According to PBE, hexagonal Ta3Fe3B2C (P-62m) has a net moment of 0.0 μB/atom.

At the r2SCAN level, monoclinic K4MnOF4 (P21/m) shows a net moment of 0.0 μB/atom.

At the r2SCAN level, hexagonal GdCuSi (P63/mmc) shows a net moment of 2.4 μB/atom. Measurements on GdCuSi (AlB2 type, P6/mmm) find a saturation moment per atom of 2.3 μB.

According to r2SCAN+U, orthorhombic Sr3Mn2O8 (Imm2) has a net moment of 0.3 μB/atom.